Calculated properties

A (100) slab of cadmium tin selenide Cd3SnSe4 in I-42m (film 6.2 angstroms in thickness) was studied in N12, where its conduction band minimum below the vacuum level equals 4.4 eV.
A (001) slab of alpha-cristobalite BeF2 in P41212 (film 6.6 angstroms in thickness) was studied in HSE06, where its conduction band minimum below the vacuum level equals 1.9 eV.
A (100) slab of silver gold vanadium sulfide Ag2AuVS4 in I-42m (film 11.1 angstroms in thickness) was studied in HSE06, where its conduction band minimum below the vacuum level equals 5.3 eV.
Within BEEF-vdW, a (110) slab of barium tin telluride BaSn2Te3 in Pmc21 (film 12.3 angstroms in thickness) is found to have a conduction band minimum below the vacuum level of 4.3 eV.